Computed values

We ran DFT-r2SCAN on half-Heusler NbRuSb [F-43m] and found that its calculated least direct gap is 1.77 eV.
When Ga$_{2}$NbO$_{5}$ [Cc] is calculated with DFT-HSE06, the calculated least direct gap is 3.74 eV and the density is 5.50 g/cm³.
We ran r²SCAN+U on Mo2O5 [C2/c] and found that its calculated least direct gap is 1.36 eV.
When ZrRu$_{2}$O$_{6}$ [P6$_{3}$/mcm] is calculated with DFT-r2SCAN, the calculated least direct gap is 0.44 eV.
When Ge3N4 [P-43m] is calculated with DFT-HSE06, the calculated least direct gap is 3.16 eV and the calculated band gap with spin-orbit coupling is 3.16 eV.
We ran DFT-HSE06 on magnesium orthovanadate [Cmce] and found that its calculated least direct gap is 4.97 eV. As measured, it has an optical gap of 3.85 eV (fundamental absorption boundary, optical absorption).
We ran DFT-r2SCAN on Rb$_{2}$K$_{2}$ZrPo$_{4}$ [Pmmn] and found that its calculated least direct gap is 2.23 eV.
We ran DFT-HSE06 on Sr$_{2}$V$_{3}$O$_{9}$ [Cc] and found that its calculated least direct gap is 3.24 eV, its density is 4.21 g/cm³ and its energy above competing phases is -2 meV/atom.
When Fe$_{3}$GaN$_{4}$ [I$\bar{4}$2m] is calculated with DFT-HSE06, the calculated least direct gap is 2.40 eV.
We ran DFT-HSE06 on O'-form diphosphorus pentoxide and found that its calculated least direct gap is 7.44 eV.
When CdAlSiAs$_{3}$ [I$\bar{4}$2d] is calculated with DFT-HSE06, the calculated least direct gap is 1.70 eV, the density is 4.61 g/cm³ and the energy above competing phases is 21 meV/atom.
We ran r²SCAN+U on InVO$_{3}$ [P$\bar{1}$] and found that its calculated least direct gap is 1.38 eV.